First-principles data

[HSE03] Ca6RhPt (P-31c), neutral vacant Pt site, supercell size: 32 atoms: electronic density of states near the Fermi level (within about 0.4 eV) = 0.530 states/eV per atom
[BLYP] SrCa2Zn9 (C2/m): electronic density of states near the Fermi level (within about 0.4 eV) = 0.430 states/eV per atom
[r2SCAN] BaSrMg2Co2Ga4 (P4/mmm): electronic density of states near the Fermi level (within about 0.4 eV) = 0.539 states/eV per atom
[r2SCAN+SOC] W3Mo4 (I4/mmm), neutral vacant W site (next to 8 Mo), supercell size: 35 atoms: electronic density of states near the Fermi level (within about 0.4 eV) = 0.527 states/eV per atom
[r2SCAN] TaV5Si2 (P-4m2): electronic density of states near the Fermi level (within about 0.4 eV) = 1.130 states/eV per atom, arithmetic mean of the Voigt and Reuss shear moduli = 65.11 GPa, E_VRH = 176.5 GPa, enthalpy of mixing ΔH_mix from the Pm-3n end members V3Si and Ta3Si = 32.83 meV per atom, Poisson's ratio (Voigt–Reuss–Hill average) = 0.355, isotropic aggregate VP = 6.182 km/s
[r2SCAN] Mg3TaIr4 (P4/mmm), Pt at the Ir position, sublattice concentration 1/16: electronic density of states near the Fermi level (within about 0.4 eV) = 0.213 states/eV per atom
[r2SCAN] TiPt2S2Se4 (P-3m1): electronic density of states near the Fermi level (within about 0.4 eV) = 0.300 states/eV per atom
[LDA] Y8FeGa2 (C2/m): electronic density of states near the Fermi level (within about 0.4 eV) = 1.047 states/eV per atom
[r2SCAN] Y6Au5Sn (Cmmm), neutral Sn-on-Au antisite defect (site 2 of 3), supercell size: 36 atoms: electronic density of states near the Fermi level (within about 0.4 eV) = 0.632 states/eV per atom
[r2SCAN] TiV3N (P4/mmm): electronic density of states near the Fermi level (within about 0.4 eV) = 0.894 states/eV per atom
[HISS] Hf3Sn2Se5Te5 (P1), neutral vacant Se site (site 5 of 5), supercell size: 30 atoms: electronic density of states near the Fermi level (within about 0.4 eV) = 0.232 states/eV per atom
[r2SCAN+SOC] ZnGaSnSb3 (Imm2): electronic density of states near the Fermi level (within about 0.4 eV) = 0.060 states/eV per atom
[TPSS] Sr3PtAlIn2Sn2 (Amm2): electronic density of states near the Fermi level (within about 0.4 eV) = 0.450 states/eV per atom
[HSEsol] LaCuZnGa2 (I-4m2), Li substituting for Cu, 1 in 5: electronic density of states near the Fermi level (within about 0.4 eV) = 0.326 states/eV per atom
[r2SCAN] Co5Pd3 (I4/mmm), Ni at the Co position (next to 8 Co and 4 Pd), sublattice concentration 1/20: electronic density of states near the Fermi level (within about 0.4 eV) = 0.864 states/eV per atom, spin polarization P close to the Fermi level = -70.50 %, total spin magnetic moment of the cell = 41.82 Bohr magnetons, maximum local spin moment = 2.061 Bohr magnetons
[r2SCAN] Ca2Pt7GaP3 (I-4m2), neutral O interstitial, 26-atom cell: electronic density of states near the Fermi level (within about 0.4 eV) = 0.321 states/eV per atom
[LDA] C49 zirconium disilicide, Mn at the Si position (next to 2 Si and 6 Zr), sublattice concentration 1/36: electronic density of states near the Fermi level (within about 0.4 eV) = 0.260 states/eV per atom, spin polarization P close to the Fermi level = 1.30 %, total spin magnetic moment of the cell = 3.708 Bohr magnetons, maximum local spin moment = 3.486 Bohr magnetons
[PBEsol] AuCuSn2 (P-1), In at the Au position (site 1 of 2), sublattice concentration 1/6: electronic density of states near the Fermi level (within about 0.4 eV) = 0.364 states/eV per atom
[r2SCAN+SOC] MgSc14Hf (P4/mmm), neutral vacant Sc site (site 5 of 5), supercell size: 32 atoms: electronic density of states near the Fermi level (within about 0.4 eV) = 1.620 states/eV per atom
[PBEsol] U2Pt2In (P4/mbm) (remark: not the ground state): electronic density of states near the Fermi level (within about 0.4 eV) = 2.429 states/eV per atom, spin polarization P close to the Fermi level = 63.97 %, maximum local spin moment = 1.536 Bohr magnetons
[HSE06] Ti3C2Si (P63/mmc), La substituting for Ti (6-fold site), 16.7% La: electronic density of states near the Fermi level (within about 0.4 eV) = 0.204 states/eV per atom
[r2SCAN+rVV10] CrPd12Bi3 (P4/mmm), neutral Pd-on-Bi antisite (site 2 of 2), 32-atom cell: electronic density of states near the Fermi level (within about 0.4 eV) = 0.759 states/eV per atom, spin polarization P close to the Fermi level = 26.67 %, total spin magnetic moment of the cell = 7.102 Bohr magnetons, maximum local spin moment = 3.581 Bohr magnetons
[SOGGA11] Ta2Ge (Pnma): electronic density of states near the Fermi level (within about 0.4 eV) = 0.370 states/eV per atom
[r2SCAN] Ca2Cu4Zn3Al (P-4m2), neutral Zn vacancy (5-fold site), 30-atom cell: electronic density of states near the Fermi level (within about 0.4 eV) = 0.416 states/eV per atom
[r2SCAN] Ni2HfGe2 (P4/nmm), neutral vacant Ni site (4-fold site), supercell size: 40 atoms: electronic density of states near the Fermi level (within about 0.4 eV) = 0.407 states/eV per atom
[vdW-DF3-opt1] layered perovskite Sr2RuO4 (I4/mmm): electronic density of states near the Fermi level (within about 0.4 eV) = 0.472 states/eV per atom
[PBEsol] MAX-phase Ti2GaN, Mn at the Ti position, sublattice concentration 1/16: electronic density of states near the Fermi level (within about 0.4 eV) = 0.467 states/eV per atom, spin polarization P close to the Fermi level = 4.04 %, total spin magnetic moment of the cell = 2.422 Bohr magnetons, maximum local spin moment = 2.219 Bohr magnetons
[HSE06] Sc2Ir3Ga (P-3m1), Sn at the Ga position, sublattice concentration 1/6: electronic density of states near the Fermi level (within about 0.4 eV) = 0.263 states/eV per atom
[HSE06] Hf4ZnInN2 (P-6m2), neutral vacant Hf site (site 2 of 2), supercell size: 32 atoms: electronic density of states near the Fermi level (within about 0.4 eV) = 0.305 states/eV per atom
[r2SCAN] K3ZnF6 (I4/m): electronic density of states near the Fermi level (within about 0.4 eV) = 0.566 states/eV per atom
[r2SCAN] Ca2Rh3Zn (R-3m), neutral Ca vacancy, 24-atom cell: electronic density of states near the Fermi level (within about 0.4 eV) = 0.919 states/eV per atom
[r2SCAN] FeNiGa2 (P4/mmm), Ru at the Fe position, sublattice concentration 1/8: electronic density of states near the Fermi level (within about 0.4 eV) = 0.480 states/eV per atom, spin polarization P close to the Fermi level = -25.63 %, total spin magnetic moment of the cell = 15.15 Bohr magnetons, maximum local spin moment = 2.592 Bohr magnetons